Simulation summary

We ran r²SCAN on a neutral H interstitial in Ti2Al (I4/mmm) (27-atom cell) and found that its DOS within ~0.4 eV of E_F is 0.783 states/eV per atom.
When Ba2IrO6Sr (No. 12) is calculated with HSE, the highest spin moment of any atom is 1.717 μB.
When a V_Ga⁰ center (site 1 of 4) in Ga4In3Sb7 (No. 1) (28-atom cell, from the pure elements) is calculated with SevenNet-l3i5 (machine-learned potential), the E_form is 1.0 eV.
When a (0 0 1) slab of HfNiSc (No. 62) (3.8 Å film) is calculated with GGA-PBEsol, the work function φ is 3.0 eV.
We ran r²SCAN on a Ta_Zr center (15-fold site) in Ge3Zr5 (No. 193) (10% Ta) and found that its DOS within ~0.4 eV of E_F is 0.554 states/eV per atom.
We ran PET-OMat-S (machine-learned potential) on ordered In0.5Ga0.5Se0.75S0.25 (No. 42) and found that its maximum phonon frequency at Γ (simulation cell) is 322.4 cm⁻¹.
We ran r²SCAN+D3(BJ) on a (1 1 0) slab of L21 AlAu2Sc (6.9 Å film) and found that its E_surf is 1.5 J m-2.
When a (1 0 0) slab of InPd2 (No. 62) (8.4 Å film) is calculated with r²SCAN, the DOS within ~0.2 eV of E_F is 0.417 states/eV per atom.
When W substituting for Zr (15-fold site) in Zr3AlN (Cmcm) (1 in 18) is calculated with GGA-PBEsol, the ΔE_sub is 1.6 eV.
When NiPt3Si4 (Pm) is calculated with r²SCAN, the polycrystalline shear wave velocity is 2.757 km/s and the Debye temperature from elastic constants is 378.1 K.
We ran GGA-PBEsol on a Zn_In center in Ca3InPt8 (No. 160) (1 in 4) and found that its DOS within ~0.4 eV of E_F is 0.473 states/eV per atom.
We ran GGA-PBEsol on a Nd_La center in lanthanum stannate (No. 227) (1 in 8) and found that its total spin magnetic moment of the cell is 3 μB and its highest spin moment of any atom is 2.858 μB.
We ran r²SCAN on a Sn_Si center in Si2Ta3 (No. 127) (1 in 12) and found that its DOS within ~0.4 eV of E_F is 0.484 states/eV per atom.
We ran GGA-PBEsol on Sr3Mg2Al4 (C2/m) and found that its DOS within ~0.2 eV of E_F is 0.593 states/eV per atom.
When a (1 1 0) slab of Mg4Rh5Sc (No. 123) (4.4 Å film) is calculated with r²SCAN, the DOS within ~0.2 eV of E_F is 1.043 states/eV per atom.
We ran r²SCAN on GeNbSiTa2Zr (No. 44) and found that its V/N is 18 Å³ per atom.
When S substituting for Cl (site 2 of 2) in Cs4Cl3Br (Cmmm) (1 in 12) is calculated with GGA-PBEsol, the total spin magnetic moment of the cell is 1 μB and the highest spin moment of any atom is 0.877 μB.
When Ga substituting for Al (next to 3 Al and 5 Au) in Sr2Au5Al5 (Pmmm) (1 in 10) is calculated with r²SCAN, the DOS within ~0.4 eV of E_F is 0.355 states/eV per atom.
When Nb2O8Sr3 (No. 166) is calculated with MS2, the V/N is 16 Å³ per atom.
When K2PdF4 (P4/mmm) is calculated with HSE, the calculated energy gap between occupied and unoccupied states is 3.521 eV.
We ran GGA-PBEsol on a Si_Ge center (next to 1 Ge, 3 Pd and 5 Zr) in Ge2PdZr2 (No. 12) (1 in 12) and found that its ΔE_sub is -0.5 eV.
When PdRh2Si2 (No. 127) is calculated with r²SCAN+D3(BJ)-ATM (remark: doubtful: it includes the strain energy of another functional's geometry), the formation enthalpy is -0.8 eV atom⁻¹.
When BeHg3S4 (No. 38) is calculated with mBEEF, the harmonic average of the effective mass of holes over crystal directions is 0.256 m₀.
We ran GGA-PBEsol on a F_i⁰ center in scheelite-type barium tungstate (No. 88) (24-atom cell) and found that its total spin magnetic moment of the cell is 1 μB and its highest spin moment of any atom is 0.457 μB.